Within HSE06 on r2SCAN geometries, an In atom (bonded to 5 O; 2.89 Å from the defect) at interstitial H (charge -1; as H on metal; nearest metals In at 1.8 Å, In at 2.0 Å, In at 2.9 Å, Zn at 3.0 Å and Zn at 3.0 Å) in a-In–Ga–Zn–O with cation ratio In:Ga:Zn = 1:1:2 (remark: such values missed their lab check, which had only other elements; a learned potential made the glass; usually not the lowest form at this charge; includes a lasting rearrangement of the glass) is found to have a C_Q(¹¹⁵In) of -149 MHz.
Ru(CO)3 + NH3 → RuH(NH2)(CO)3 (gas phase, oxidative addition) was studied in ωB97X-D3(BJ), where its entropy of reaction at 298 K and 1 bar equals -158.4 J/(mol K) and its ΔZPE of reaction equals 3.8 kJ/mol.
An O atom (bonded to N, and to Si of the surface) of intact adsorbed Co(CO)3(NO) on clean Si-Co-Si trilayer-terminated CoSi2(111) (coverage 0.91 per nm²) was studied in PBEsol ΔSCF on r2SCAN+rVV10 geometries (remark: its lab check passed, but had no case like this; at best metastable, as a reacted form is lower), where its O 1s binding energy (referenced to the Fermi level, calibrated to one measured line) equals 531.11 eV.
Within rev-vdW-DF2, MoOCl adsorbed on Si-terminated tetragonal MoSi2(112) (remark: this method missed its lab check on binding energies) is found to have an adsorption Gibbs free energy ΔG_ads(T, p) at T = 200 °C and p = 10 Pa, harmonic approximation of -4.22 eV, an adsorption Gibbs free energy ΔG_ads(T, p) at T = 300 °C and p = 10 Pa, harmonic approximation of -3.93 eV and an adsorption Gibbs free energy ΔG_ads(T, p) at T = 400 °C and p = 10 Pa, harmonic approximation of -3.64 eV.
An arsenic monovacancy paired with interstitial hydrogen in GaAs (gallium arsenide) (charge -1, spin 1/2, about C1 symmetry, nucleus: Ga with 1 H at 1.58 Å and 3 As at 2.44 to 2.47 Å, 3.92 Å from the atom with the most spin) was studied in DD-PBE0 on HSE06 geometries (remark: this charge is never the stable one), where its ∫(ρ↑ − ρ↓) dV over the atom's Voronoi cell equals 0.014 electrons.
Within HSE06 on r2SCAN geometries, a Ga atom (bonded to 4 O; 3.70 Å from the defect) at an O vacancy holding one H (charge -1; as H on metal; the missing O was bonded to 2 In, 1 Ga and 1 Zn; nearest metals Ga at 1.9 Å, Zn at 1.9 Å, In at 2.1 Å, In at 2.3 Å and In at 3.7 Å) in amorphous In-Ga-Zn oxide (In:Ga:Zn = 3:1:2) (remark: such values missed their lab check; a learned potential made the glass; metals trap two of the electrons, and in HSE06 such forms are almost never as stable as charge +1) is found to have a C_Q(⁷¹Ga) of 24.0 MHz.
Within LAK on r2SCAN geometries, an O atom (bonded to 2 Ga and 1 Zn; 2.69 Å from the defect) at an O vacancy (charge 0; the missing O was bonded to 1 In, 1 Ga and 1 Zn; nearest metals Zn at 1.7 Å, In at 2.0 Å, Ga at 2.6 Å, Zn at 3.2 Å and Ga at 3.6 Å) in a-In–Ga–Zn–O with cation ratio In:Ga:Zn = 1:3:2 (remark: such values missed their lab check; a learned potential made the glass; the sign means little, as η is near 1) is found to have a nuclear quadrupole coupling constant C_Q of ¹⁷O of -5.73 MHz.
Within LDA, Hf0.5Zr0.5O2 (polar orthorhombic Pca2₁) doped with Sr on 6.25% of the cation sublattice and charge-balanced by vacancies on 3.12% of O sites ((111) film at -2% biaxial strain, one quasi-random Hf15Zr15Sr2O62 cell, single domain, axis 1 the long one and 3 along the polarization as counted from fluorite) (remark: not checked against measurements) is found to have a stress-form piezoelectric constant (e33) of -1.77 C/m², a stress-form piezoelectric constant (e31) of 0.22 C/m², a stress-form piezoelectric constant (e32) of -1.91 C/m², a stress-form piezoelectric constant (e15) of 0.42 C/m² and a stress-form piezoelectric constant (e24) of 0.77 C/m².